Simulation summary

Crystal & System & Method & Remark & Result & experimental value \\
\hline
amorphous Mg0.7Si0.3O0.95N0.24 on InAlAs2 & - & r2SCAN & a learned potential made the glass; this method failed its lab check & ρ (insulator) 2.810 g/cc; ε_inf (insulator) 2.908 & - \\
N substituting for Si at the C49-TiSi₂(131)/Si(111) interface & 1.3×10¹⁴ per cm² & r2SCAN & another sort of site lies lower; a nearly equal site gives another shift; an idealized interface; this method failed its lab check & energy with respect to the main interfacial site when replacing Si in the silicon interior 1.66 eV; E(Si site, 6th atomic layer of Si) − E(main interface site) 1.50 eV; energy difference ΔE (substitutional site in the 3rd Si atomic plane minus main interfacial site) 0.81 eV; ΔE (substituting for Si in Si atomic layer 2, relative to the main interface site) 0.09 eV; substitutional impurity energy in the first atomic plane of silicon, referenced to the principal interfacial site 0.20 eV; energy of the interstitial configuration at the interface, measured from the primary interface site -0.89 eV & - \\
WSi2 on Si(110), with segregated Sc & - & r²SCAN with HSE06 band edges & this method failed its lab check & barrier height ΦBn 0.59 eV; barrier height ΦBp 0.53 eV & - \\
tetragonal MoO₂(001) on rutile IrO₂(110) & - & r²SCAN+rVV10 & - & interfacial work of separation 1.78 J m⁻²; d_min (film–substrate) 1.97 Å; contact potential difference (CPD) -1.04 eV & - \\
tetragonal BaS₃(100) on monoclinic AlNbO₄(001) & - & r²SCAN+rVV10 & - & interfacial work of separation 0.51 J m⁻²; d_min (film–substrate) 2.45 Å; potential step due to the interface dipole 0.40 eV & - \\
fcc Pd(111) on orthorhombic GeS(100) & - & r²SCAN+rVV10 & - & d_min (film–substrate) 2.37 Å; potential step due to the interface dipole 1.07 eV & - \\
MnNb on amorphous Al2O3 & - & r2SCAN & a learned potential made the glass; this method failed a lab check: effective work function on HfO₂ & gate electrode EWF 3.915 eV & - \\
AlSb/CdS₀.₆₈₇₅Se₀.₁₂₅Te₀.₁₈₇₅ interface (substrate: GaSb(110)) & - & HSE06+SOC & this method failed a lab check: barrier for electrons & CBO (CdS₀.₆₈₇₅Se₀.₁₂₅Te₀.₁₈₇₅ − AlSb) -1.236 eV & - \\
CuTe on Si(110) & - & r²SCAN with HSE06 band edges & this method failed its lab check & barrier height ΦBn 0.54 eV; barrier height ΦBp 0.58 eV & - \\
carbon occupying Ge or Si lattice sites at the interface of germanium on (110)-oriented silicon & 1.59×10¹⁴ per cm² & r2SCAN & - & energy with respect to the main interfacial site when replacing Ge in the germanium interior 0.29 eV & - \\
largely disordered Al3Pt on amorphous HfO2 & - & r²SCAN with HSE06 band edges & a learned potential made the glass; doubtful & barrier height ΦBp 4.391 eV & - \\
rhombohedral GeTe(11-20) on tetragonal MgF₂(110) & - & r²SCAN+rVV10 & - & interfacial work of separation 0.24 J m⁻²; d_min (film–substrate) 2.72 Å; potential step due to the interface dipole -0.24 eV & - \\
tetragonal MgSiAs₂(001) on cubic Si(100), coincidence cell 3 & - & r²SCAN+rVV10 & - & interfacial work of separation 1.91 J m⁻²; closest approach of atoms across the junction 2.39 Å; interface dipole barrier 0.11 eV & - \\
crystalline Ta₃W in contact with amorphous ZrO₂, with 2 O/nm² at the interface & - & r2SCAN & a learned potential made the glass & Φm of the separated electrode 4.120 eV; unrelaxed W_sep 3.435 J m⁻² & - \\
triclinic HfZrO₄(101) [baddeleyite (-101)] covered by 1T-PdTe₂(0001) & - & r²SCAN+rVV10 with HSE06 band edges & this method failed a lab check: a barrier's change between two metals on one substrate & barrier height ΦBn 2.60 eV; barrier height ΦBp 2.77 eV & - \\
MoRh₃/4H-SiC(0001) interface & - & r²SCAN with HSE06 band edges & this method failed its lab check & barrier height ΦBn 1.98 eV; barrier height ΦBp 1.16 eV & - \\
Zr₂Ga/c-BN(110) interface & - & r²SCAN with HSE06 band edges & this method failed its lab check & barrier height ΦBn 3.54 eV; barrier height ΦBp 2.24 eV & - \\
Au(111)/Sn-terminated SrSnO₃(010) & - & r²SCAN+rVV10 with HSE06 band edges & - & barrier height ΦBn 1.64 eV & - \\
amorphous HfO₂/GaN stack & - & r²SCAN with hybrid band edges & a learned potential made the glass & VBO (GaN − HfO₂) 1.025 eV & the interface of GaN with HfO2: valence band offset = 0.3 eV (in size) \\
Zr₃Au/β-Ga₂O₃(100) interface & - & r²SCAN with HSE06 band edges & this method failed its lab check & barrier height ΦBn 0.07 eV; barrier height ΦBp 4.12 eV & - \\
RuAl(110)/LaB₆(111) & - & r²SCAN+rVV10 & - & interfacial work of separation 2.59 J m⁻²; work of adhesion (capped at twice the metal surface energy) 2.59 J m⁻²; Young's contact angle 92 degrees; interfacial distance 1.75 Å & - \\
β-(Al₀.₁₂₅Ga₀.₈₇₅)₂O₃/β-Al₁.₂₅In₀.₅Ga₀.₂₅O₃ interface (substrate: β-Ga₂O₃(001)) & - & a dielectric-dependent hybrid+SOC & this method failed a lab check: barrier for holes & VBO (β-(Al0.125Ga0.875)2O3 − β-Al1.25In0.5Ga0.25O3) 0.084 eV & - \\
Ag(001)/polar orthorhombic hafnia-type HfO₂(110) & - & r²SCAN+rVV10 with HSE06 band edges & - & barrier height ΦBn 2.81 eV & - \\
cubic CoSi₂(110) on tetragonal SrMoO₄(001) & - & r²SCAN+rVV10 & this method failed a lab check: work of separation & interfacial work of separation 0.63 J m⁻² & - \\